Crystal  Space group  System  Theory  Largest spin moment on one atom [μB]
Ni2Ge3O8  C2/m, monoclinic  (110) slab, 14.6 Å thick film  r2SCAN meta-GGA  1.679